1. Mo-doped β-Ga2O3 (C2/m, 2.5% of Ga sites substituted, 9.5×10²⁰ cm⁻³), periodic supercell, dopant charge state q = 0, site next to 6 O, undoped r2SCAN cell parameters, SOC not included: r²SCAN (remark: not checked against measurements) theoretical mean energy of the lowest majority-spin Mo d level in the gap (above the valence band edge) 2.30 eV, theoretical bottom of the lowest majority-spin Mo d level in the gap (above the valence band edge) 2.28 eV, theoretical top of the lowest majority-spin Mo d level in the gap (above the valence band edge) 2.30 eV, filling of the lowest majority-spin Mo d level in the gap 100 %, share on Mo of the lowest majority-spin Mo d level in the gap 82 %
2. molybdenum-doped SnO2 (P42/mnm) with [Mo_Sn] = 8.6×10²⁰ cm⁻³ (3.12% of that sublattice), periodic charge-neutral doping, pristine r2SCAN lattice constants, SOC not included: LAK on r²SCAN geometries (remark: not checked against measurements) theoretical mean energy of the lowest majority-spin Mo d level in the gap (above the valence band edge) 1.26 eV, theoretical bottom of the lowest majority-spin Mo d level in the gap (above the valence band edge) 1.25 eV, theoretical top of the lowest majority-spin Mo d level in the gap (above the valence band edge) 1.26 eV, filling of the lowest majority-spin Mo d level in the gap 100 %, share on Mo of the lowest majority-spin Mo d level in the gap 76 %
3. β-Ga2O3 (C2/m) with Mo on 1.67% of the Ga sites (6.3×10²⁰ cm⁻³), periodic array of neutral dopants, site beside 6 O, at the undoped r2SCAN lattice, no spin-orbit coupling: LAK on r²SCAN geometries (remark: not checked against measurements) theoretical mean energy of the lowest majority-spin Mo d level in the gap (above the valence band edge) 2.19 eV, theoretical bottom of the lowest majority-spin Mo d level in the gap (above the valence band edge) 2.19 eV, theoretical top of the lowest majority-spin Mo d level in the gap (above the valence band edge) 2.19 eV, filling of the lowest majority-spin Mo d level in the gap 100 %, share on Mo of the lowest majority-spin Mo d level in the gap 82 %
4. Mo-substituted SnO2 (P42/mnm, Sn-site dopant fraction x = 4.17%, N_Mo = 1.1×10²¹ cm⁻³), periodic charge-neutral doping, pristine r2SCAN lattice constants, SOC not included: TASK on r²SCAN geometries (remark: not checked against measurements) theoretical mean energy of the lowest majority-spin Mo d level in the gap (above the valence band edge) 1.62 eV, theoretical bottom of the lowest majority-spin Mo d level in the gap (above the valence band edge) 1.62 eV, theoretical top of the lowest majority-spin Mo d level in the gap (above the valence band edge) 1.63 eV, filling of the lowest majority-spin Mo d level in the gap 100 %, share on Mo of the lowest majority-spin Mo d level in the gap 77 %